DFT results

monoclinic FeN2F2 [C2/m, no. 12] / HSE06 hybrid DFT / computed least direct gap 4.24 eV
rhombohedral Ta3MoP6O24 [R3, no. 146] / HSE06 hybrid DFT / computed least direct gap 2.51 eV
triclinic C12H15ClN2O2S [P-1, no. 2] / HSE06 hybrid DFT / computed least direct gap 4.77 eV / computed band gap with spin-orbit coupling 4.70 eV
rhombohedral RuKO3 [R-3, no. 148] / r2SCAN meta-GGA / computed least direct gap 0.90 eV
rhombohedral Ni2ZnSbO6 [R3, no. 146] / HSE06 hybrid DFT / computed least direct gap 1.68 eV
monoclinic C7H3CdNO4 [P21/c, no. 14] / r2SCAN+rVV10 / computed least direct gap 3.45 eV
monoclinic CoYbB5O10 [P21/c, no. 14] / HSE06 hybrid DFT / computed least direct gap 3.46 eV
monoclinic Ti2VO6H [P21/c, no. 14] / HSE06 hybrid DFT / computed least direct gap 2.46 eV
orthorhombic PdRbCsSe2 [Imm2, no. 44] / HSE06 hybrid DFT / computed least direct gap 2.46 eV / computed band gap with spin-orbit coupling 1.80 eV
tetragonal AuCsS2 [P4/mbm, no. 127] / HSE06 hybrid DFT / computed least direct gap 2.46 eV / computed band gap with spin-orbit coupling 2.01 eV / computed least direct gap with spin-orbit coupling 2.48 eV
Na2Fe(SO4)2·4H2O [P21/c] / HSE06 hybrid DFT / computed least direct gap 4.36 eV
InMoF6 [C2/m] / HSE06 hybrid DFT / computed least direct gap 3.34 eV
C10H11NO3S [P-1] / HSE06 hybrid DFT / computed least direct gap 3.54 eV / computed band gap with spin-orbit coupling 3.46 eV
TaC2H6SeCl5 [Cmc21] / HSE06 hybrid DFT / computed least direct gap 3.23 eV / computed band gap with spin-orbit coupling 3.14 eV / computed least direct gap with spin-orbit coupling 3.14 eV
monoclinic Mo2MgO4 [Cm, no. 8] / HSE06 hybrid DFT / computed least direct gap 1.48 eV
Ba3PbTe4 [Pmmm] / r2SCAN+rVV10 / computed least direct gap 1.97 eV / computed band gap with spin-orbit coupling 1.31 eV
La2O2(CO3) [Cmcm] / HSE06 hybrid DFT / computed least direct gap 5.46 eV / computed band gap with spin-orbit coupling 5.46 eV
K2Pb2Ge2O7 [P-3] / HSE06 hybrid DFT / computed least direct gap 4.38 eV / computed band gap with spin-orbit coupling 4.05 eV / computed least direct gap with spin-orbit coupling 4.32 eV
Ag3TeS3Br [R3m] / HSE06 hybrid DFT / computed least direct gap 2.24 eV / computed band gap with spin-orbit coupling 2.10 eV / computed least direct gap with spin-orbit coupling 2.15 eV
orthorhombic NiCa2C4 [Ibam, no. 72] / HSE06 hybrid DFT / computed least direct gap 0.67 eV / computed band gap with spin-orbit coupling 0.64 eV / computed least direct gap with spin-orbit coupling 0.67 eV
trigonal MnMgBr6 [P-31m, no. 162] / HSE06 hybrid DFT / computed least direct gap 1.31 eV
cubic CoLi6F8 [Fm-3m, no. 225] / r2SCAN+U / computed least direct gap 3.89 eV
tetragonal Fr2AsOF5 [I4mm, no. 107] / HSE06 hybrid DFT / computed least direct gap 5.24 eV / computed band gap with spin-orbit coupling 5.08 eV / computed least direct gap with spin-orbit coupling 5.20 eV
monoclinic Fe2KCsI8 [C2/m, no. 12] / HSE06 hybrid DFT / computed least direct gap 2.23 eV / computed band gap with spin-orbit coupling 2.07 eV